{"formula": "tetragonal SnGe3Si6", "sg": "#119", "case": "In substitutional on Si (next to 2 Ge and 2 Si), 1 in 30", "xc": "HSE06 hybrid DFT", "remark": "doubtful", "energy of substitution [eV]": 1.02}
{"formula": "orthorhombic MgP2", "sg": "#33", "case": "Te substitutional on P (site 2 of 2), 1 in 16", "xc": "r2SCAN meta-GGA", "energy of substitution [eV]": 1.25}
{"formula": "SnSiGe2", "sg": "P-4m2", "xc": "HSE06 hybrid DFT", "calculated largest gap near EF [eV]": 0.581, "calculated electronic gap between occupied and empty levels [eV]": 0.581}
{"formula": "Fr3KBr3Cl", "sg": "Amm2", "xc": "PET-MAD-S 1.6+D3(BJ) (machine-learned potential)", "remark": "doubtful: it relaxed to a cell whose proportions differ from the given one's by over 8%", "atomic volume [Å3/atom]": 45.1}
{"formula": "triclinic Zr4Ti3N7", "sg": "#2", "case": "neutral N vacancy (next to 6 Zr), 28-atom cell, from the pure elements", "xc": "PET-MAD-S 1.6 (machine-learned potential)", "defect formation enthalpy ΔHf [eV]": 2.92}
{"formula": "trigonal Ti3TaGa2C2", "sg": "#156", "xc": "AM05", "density of states within about 0.4 eV of the Fermi energy [states/eV per atom]": 0.364}
{"formula": "RbKHgTe", "sg": "F-43m", "xc": "r2SCAN+D3(BJ)", "calculated largest gap near EF [eV]": 2.304, "calculated electronic gap between occupied and empty levels [eV]": 2.304}
{"formula": "LiAlP2S6", "sg": "C2/c", "xc": "DFT-LDA", "calculated Eg^dir [eV]": 2.749}
{"formula": "monoclinic Zr3Ga3Al(100) surface", "sg": "#12", "case": "9.7 Å film", "xc": "MS-B86bl", "remark": "doubtful: it includes the strain energy of another functional's geometry", "γ_surf [J m-2]": 1.65}
{"formula": "tetragonal MgHf4In5", "sg": "#123", "xc": "PET-OMAD-S (machine-learned potential)", "remark": "doubtful: the cell is unstable against strain in DFT", "K0 [GPa]": 82}
{"formula": "In2AlPAs2", "sg": "P-3m1", "case": "neutral In-on-Al antisite, 24-atom cell, from the pure elements", "xc": "optB88-vdW", "remark": "doubtful: it includes the strain energy of another functional's geometry", "defect formation enthalpy ΔHf [eV]": 0.87}
{"formula": "monoclinic Cd4ZnTe5(010) surface", "sg": "#8", "case": "6.8 Å film", "xc": "DFT (PBEsol)", "EA [eV]": 3.69}